- In5Bi3 [I4/mcm]: DFT-LDA ρ_calc 9.25 g cm⁻³, decomposition energy (negative if stable) 25 meV per atom, D(EF) 0.48 per eV per atom
- Sn2SeS [Pmc21]: optB86b-vdW ρ_calc 5.60 g cm⁻³, decomposition energy (negative if stable) 3 meV per atom
- Ac3Rh2 [R-3c]: r²SCAN ρ_calc 8.94 g cm⁻³, decomposition energy (negative if stable) 7 meV per atom, E_coh 4.94 eV/atom, D(EF) 0.49 per eV per atom
- Er4GeSe3 [I4/mmm]: r2SCAN+rVV10 ρ_calc 8.81 g cm⁻³, decomposition energy (negative if stable) -7 meV per atom, D(EF) 0.31 per eV per atom
- Ba3Mo2O9 [R-3c]: r²SCAN ρ_calc 6.02 g cm⁻³, decomposition energy (negative if stable) 8 meV per atom, E_coh 5.86 eV/atom
- Cd2In2O5 [R3m]: r²SCAN ρ_calc 6.72 g cm⁻³, decomposition energy (negative if stable) 103 meV per atom, E_coh 3.83 eV/atom
- Li2HfO3 [C2/c]: r2SCAN+rVV10 ρ_calc 6.78 g cm⁻³, decomposition energy (negative if stable) -28 meV per atom, E_coh 6.12 eV/atom [expt.: Li2HfO3 (Cc): density = 6.54 g/cm³ (directly measured, not X-ray density)]
- CaLaMgTaO6 [P21], no spin: r2SCAN+rVV10 ρ_calc 6.53 g cm⁻³, E_coh 6.83 eV/atom
- 10H-ZnS: r²SCAN ρ_calc 4.13 g cm⁻³, decomposition energy (negative if stable) -600 meV per atom, E_coh 3.18 eV/atom [expt.: ZnS (phase not stated): density = 3980 kg/m³ (298 K); ZnS (zinc blende, F-43m): cohesive energy = 609 kJ/mol]
- RbCN3H4 [Pnma]: r2SCAN+rVV10 ρ_calc 2.69 g cm⁻³, decomposition energy (negative if stable) -6 meV per atom, E_coh 3.99 eV/atom
- CoNiAs2 [P-3m1]: r²SCAN ρ_calc 8.05 g cm⁻³, D(EF) 0.573 per eV per atom
- Sc2Fe3Ir [R-3m]: r²SCAN ρ_calc 8.15 g cm⁻³, decomposition energy (negative if stable) -20 meV per atom, E_coh 5.34 eV/atom, D(EF) 0.38 per eV per atom
- LaZn3Si [I4mm]: GGA-PBEsol ρ_calc 6.63 g cm⁻³, decomposition energy (negative if stable) -5 meV per atom, D(EF) 0.28 per eV per atom
- BaHo2FeS5 [I4/mcm]: r²SCAN ρ_calc 5.79 g cm⁻³, decomposition energy (negative if stable) 87 meV per atom
- BaSrZnP2 [Cmc2_1]: r2SCAN+rVV10 ρ_calc 4.41 g cm⁻³, decomposition energy (negative if stable) -5 meV per atom, E_coh 3.71 eV/atom
- CuNbO3F [P-1]: r²SCAN ρ_calc 4.95 g cm⁻³, decomposition energy (negative if stable) 27 meV per atom, E_coh 5.58 eV/atom
- CrTeSe4 [P2/m]: vdW-DF-cx ρ_calc 6.01 g cm⁻³, decomposition energy (negative if stable) 38 meV per atom, D(EF) 0.31 per eV per atom
- Mo3Se4 [P6_3/m]: r2SCAN+rVV10 ρ_calc 7.02 g cm⁻³, decomposition energy (negative if stable) 179 meV per atom, E_coh 4.58 eV/atom, D(EF) 0.25 per eV per atom [expt.: Mo3Se4 (R-3): density = 6.8 g/cm³ (X-ray density from lattice parameters)]
- Cu8PdB8C31N32 [P1]: r²SCAN ρ_calc 2.02 g cm⁻³, decomposition energy (negative if stable) 542 meV per atom, E_coh 5.67 eV/atom
- Zr3Zn2O [P4_132]: revTPSS ρ_calc 7.34 g cm⁻³, D(EF) 0.79 per eV per atom
- RuIn15Ga16Sb32 [C2]: r2SCAN+rVV10 ρ_calc 5.69 g cm⁻³, decomposition energy (negative if stable) 54 meV per atom, E_coh 3.04 eV/atom, D(EF) 0.00 per eV per atom
- PdZnIn [Cmcm]: r²SCAN ρ_calc 9.18 g cm⁻³, decomposition energy (negative if stable) 27 meV per atom, E_coh 3.10 eV/atom, D(EF) 0.27 per eV per atom
- Y4TaN5 [I4]: r²SCAN ρ_calc 7.36 g cm⁻³, decomposition energy (negative if stable) 63 meV per atom, E_coh 6.61 eV/atom, D(EF) 0.22 per eV per atom
- Ag2CdSnSe3S [Cm]: r²SCAN ρ_calc 5.49 g cm⁻³, decomposition energy (negative if stable) 3 meV per atom, E_coh 2.99 eV/atom